First-principles data

At the r2SCAN level, AgTi2 [I4/mmm] (+1.5% strain along [100], no Poisson relaxation) shows a near-Fermi-level density of states (DOS, window half-width ≈ 0.2 eV) of 0.575 states/eV per atom, an average band velocity magnitude at EF of 3.733 10⁵ m/s, an E_strain of 2.404 meV atom⁻¹ and a uniaxial stress (+ tensile, − compressive) of 3.036 GPa.

At the PBEsol level, Ni2MoNbTi4 [P4/mmm] shows a near-Fermi-level density of states (DOS, window half-width ≈ 0.2 eV) of 0.969 states/eV per atom, a Voigt–Reuss–Hill shear modulus of 53.95 GPa, a Young's modulus E in the Hill approximation of 145.9 GPa, an elastic stiffness constant C11 of 257.3 GPa, an elastic stiffness constant C12 of 131.7 GPa and an elastic stiffness constant C13 of 113.2 GPa.